Calculated properties

## CuZrHf4 (space group P4/mmm)
LDA results
atomic volume: 19.3 A^3/atom

## RbCO3 (space group R-3c)
PBEsol results
ΔEf: -1.42 eV per atom

## WSSe (space group R3m), +1.5% biaxial strain in the (0001) plane, other dimensions held
LDA results
E_strained − E_unstrained: 6.863 meV atom⁻¹
average in-plane stress (σxx + σyy)/2 (tensile > 0): 4.079 GPa

## PbSnMgTe3 (space group Imm2)
PET-OMAD-S (machine-learned potential) results
atomic volume: 30.2 A^3/atom